PBE0-D3(BJ)//ωB97X-D3(BJ) run on gaseous SiCl2BrI, name: bromodichloroiodosilane (remark: not checked against measurements) finished: adiabatic electron affinity = 1.42 eV, vertical detachment energy of the anion = 2.84 eV
ωB97M-V//ωB97X-D3(BJ) run on gaseous Li(OH), name: hydroxolithium (remark: not checked against measurements; more diffuse functions might bind the anion more) finished: adiabatic electron affinity = 0.07 eV, vertical detachment energy of the anion = 0.06 eV
ωB97M-V//ωB97X-D3(BJ) run on gaseous RhF, name: rhodium monofluoride (remark: not checked against measurements; a ground state's spin is unsure) finished: adiabatic electron affinity = 1.08 eV
r2SCAN-D4//ωB97X-D3(BJ) run on gaseous ZnH(NMe2), name: (dimethylamido)hydridozinc (remark: not checked against measurements; the ion is at best metastable) finished: adiabatic electron affinity = -0.09 eV, vertical detachment energy of the anion = 0.84 eV
ωB97M-V//ωB97X-D3(BJ) run on gaseous CF2CFCHCH (remark: not checked against measurements) finished: adiabatic electron affinity = 1.50 eV
PBE0-D3(BJ)//ωB97X-D3(BJ) run on gaseous TeF3, name: tellurium trifluoride (remark: this method's mean absolute error is over its lab check's limit) finished: adiabatic electron affinity = 2.92 eV
B2GP-PLYP-D3(BJ)//ωB97X-D3(BJ) run on gaseous BH(NH2), name: amidohydridoboron (remark: not checked against measurements; more diffuse functions might bind the anion more; the ion is at best metastable) finished: adiabatic electron affinity = -0.26 eV, vertical detachment energy of the anion = -0.03 eV
ωB97M-V//ωB97X-D3(BJ) run on gaseous SnCl2(NSi2H6), name: dichloro(disilylamido)tin (remark: not checked against measurements) finished: adiabatic electron affinity = 3.93 eV
CCSD(T)//ωB97X-D3(BJ) run on gaseous In(NMe2), name: (dimethylamido)indium (remark: not checked against measurements; more diffuse functions might bind the anion more) finished: adiabatic electron affinity = 0.14 eV, vertical detachment energy of the anion = 0.13 eV
PBE0-D3(BJ)//ωB97X-D3(BJ) run on gaseous SiHFClBr, name: bromochlorofluorosilane (remark: not checked against measurements) finished: adiabatic electron affinity = 0.62 eV, vertical detachment energy of the anion = 2.71 eV
B2GP-PLYP-D3(BJ)//ωB97X-D3(BJ) run on gaseous Zr(NEt2), name: (diethylamido)zirconium (remark: not checked against measurements; a ground state's spin is unsure; spin-contaminated; an electronic state is unsure) finished: adiabatic electron affinity = 0.33 eV
B2GP-PLYP-D3(BJ)//ωB97X-D3(BJ) run on gaseous SeF4, name: selenium tetrafluoride finished: adiabatic electron affinity = 2.35 eV
ωB97M-V//ωB97X-D3(BJ) run on gaseous GaF2(OMe2), name: (dimethyl ether)difluorogallium (remark: not checked against measurements) finished: adiabatic electron affinity (anion is a weakly bound complex of fragments) = 2.44 eV
ωB97M-V//ωB97X-D3(BJ) run on gaseous C5HF6 (SMILES F[C]1C(F)=CC(F)(F)C1(F)F) (remark: not checked against measurements) finished: adiabatic electron affinity = 2.14 eV
PBE0-D3(BJ)//ωB97X-D3(BJ) run on gaseous Si(allyl)F3, name: (allyl)trifluorosilane (remark: not checked against measurements; the ion is at best metastable) finished: adiabatic electron affinity = -0.58 eV, vertical detachment energy of the anion = 2.56 eV
PBE0-D3(BJ)//ωB97X-D3(BJ) run on gaseous CF3O, name: trifluoromethoxy radical (remark: this method's mean absolute error is over its lab check's limit) finished: adiabatic electron affinity = 4.31 eV
r2SCAN-D4//ωB97X-D3(BJ) run on gaseous CrO, name: chromium monoxide (remark: not checked against measurements; a ground state's spin is unsure) finished: adiabatic electron affinity = 1.25 eV, vertical detachment energy of the anion = 1.32 eV
CCSD(T)//ωB97X-D3(BJ) run on gaseous NEt2, name: diethylaminyl radical finished: adiabatic electron affinity = 0.73 eV
CCSD(T)//ωB97X-D3(BJ) run on gaseous AlCl(NH2)2, name: diamidochloroaluminium (remark: not checked against measurements; the ion is at best metastable) finished: adiabatic electron affinity = -0.01 eV, vertical detachment energy of the anion = 1.26 eV
PBE0-D3(BJ)//ωB97X-D3(BJ) run on gaseous SeH(SiH3), name: hydrido(silyl)selenium (remark: not checked against measurements; the ion is at best metastable) finished: adiabatic electron affinity = -0.16 eV, vertical detachment energy of the anion = 1.37 eV
r2SCAN-D4//ωB97X-D3(BJ) run on gaseous PbMe4, name: tetramethyllead (remark: not checked against measurements; the ion is at best metastable) finished: adiabatic electron affinity = -0.10 eV, vertical detachment energy of the anion = 1.00 eV
PBE0-D3(BJ)//ωB97X-D3(BJ) run on gaseous BMe2(StBu), name: (tert-butanethiolato)dimethylborane (remark: not checked against measurements; the ion is at best metastable) finished: adiabatic electron affinity = -0.48 eV, vertical detachment energy of the anion = 0.43 eV
ωB97M-V//ωB97X-D3(BJ) run on gaseous CoMe(CO)2, name: dicarbonyl(methyl)cobalt (remark: not checked against measurements; unsure, as CCSD(T) disagrees; spin-contaminated) finished: adiabatic electron affinity = 1.09 eV
PBE0-D3(BJ)//ωB97X-D3(BJ) run on gaseous TeMe2, name: dimethyltellurium (remark: not checked against measurements; the ion is at best metastable) finished: adiabatic electron affinity = -0.41 eV, vertical detachment energy of the anion = 0.42 eV